Pb at the Ga position in rhombohedral ZnInGaO4 in R3m (ordered host, defect charge +1, defect density 1E20/cm³, carrier scattering of phonons omitted, direction-averaged) was studied in HSE06 (partly with r²SCAN force constants) + T-matrix and Boltzmann transport (remark: the same calculation in r2SCAN missed its lab check on dopants that give free carriers; the defect's scattering is probably a little low; the real, disordered material conducts heat much less well), where its phonon thermal conductivity at 300 K with mean free paths limited to 20 nm by boundary scattering equals 4.95 W/(m K), its phonon thermal conductivity at 300 K with mean free paths limited to 100 nm by boundary scattering equals 8.09 W/(m K) and its phonon thermal conductivity at 300 K with mean free paths limited to 1000 nm by boundary scattering equals 13.0 W/(m K). Ta on C's site in 4H-SiC in P63mc (4H polytype, quasi-cubic (k) C site, charge +2, 1 unpaired electron, Ta relaxed off the site, no free-carrier scattering, 1e20 defects/cm³, averaged over directions) was studied in HSE06 (partly with r²SCAN force constants) + T-matrix and Boltzmann transport (remark: the same calculation in r2SCAN missed its lab check on dopants that give free carriers; leaves out scattering by the defect's spin or reorientation; from a small supercell, whose images affect the defect strongly), where its phonon thermal conductivity at 300 K with the defect's mass mismatch but unchanged force constants equals 139 W/(m K). N at the O position in wurtzite ZnO (q = +1, S = 2/2, n_def = 1×10²⁰ cm⁻³, without phonon–carrier scattering, orientational average) was studied in r²SCAN + T-matrix and Boltzmann transport (remark: this method missed its lab check on dopants that give free carriers; the defect's scattering is probably a little low; leaves out scattering by the defect's spin or reorientation; sensitive to a small gap between the defect's levels), where its lattice thermal conductivity at 300 K with defect scattering from force-constant changes only equals 34.3 W/(m K). Fe at the Al position in cubic AlP (defect conc. 1E20/cm³, zero charge, 5 unpaired e⁻) was studied in r²SCAN + T-matrix and Boltzmann transport (remark: this method missed its lab check; leaves out scattering by the defect's spin or reorientation), where its phonon thermal conductivity at 300 K with the defect's mass mismatch but unchanged force constants equals 75.5 W/(m K) and its lattice thermal conductivity at 300 K with defect scattering from force-constant changes only equals 86.8 W/(m K). As at the N position in beta-Si3N4 in P63/m (defect in charge state -2 on the 6h N site, As in off-site relaxation, free carriers not counted as phonon scatterers, 1×10²⁰ cm⁻³, directional average) was studied in r²SCAN + T-matrix and Boltzmann transport (remark: this method missed its lab check on dopants that give free carriers; the defect's scattering is probably a little low; may not be converged in the phonon mesh; this method makes the pure crystal's conductivity far too high), where its lattice thermal conductivity at 300 K with defect scattering from force-constant changes only equals 88.8 W/(m K).